According to r2SCAN, NbAuAl in Cmcm has a density of states within about 0.4 eV of the Fermi energy of 0.641 states/eV per atom.
According to mBEEF, TiVC in I-42d has a density of states within about 0.4 eV of the Fermi energy of 0.539 states/eV per atom.
According to r2SCAN, Ca2LaSe3 in C2/m has a density of states within about 0.4 eV of the Fermi energy of 0.282 states/eV per atom.
According to r2SCAN, Cr4Al in C2/m has a density of states within about 0.4 eV of the Fermi energy of 0.609 states/eV per atom.
At the r2SCAN+SOC level, B1 cadmium selenide shows a density of states within about 0.4 eV of the Fermi energy of 0.254 states/eV per atom.
At the optPBE-vdW level, MgPd2O3 in C2/m (on the lattice of MgNi2O3) shows a density of states within about 0.4 eV of the Fermi energy of 0.410 states/eV per atom.
According to rVV10, ReMo2S5Te in Cm has a density of states within about 0.4 eV of the Fermi energy of 0.525 states/eV per atom, a Hill-averaged shear modulus GH of 27.13 GPa, a Young's modulus E in the Hill approximation of 68.77 GPa, a maximum zone-centre vibrational frequency of the computational cell of 384.3 1/cm and a νH of 0.267.
According to LDA, Sr2CuAgAl4Si2 in C2 has a density of states within about 0.4 eV of the Fermi energy of 0.244 states/eV per atom.